Compound, Space group, Method, Wavenumber of the lowest-lying optical phonon at the Brillouin zone centre (negative if imaginary) [cm⁻¹]
RhCoCdAl, "F-43m, no. 216", MACE-MPA-0 (machine-learned potential), 170.6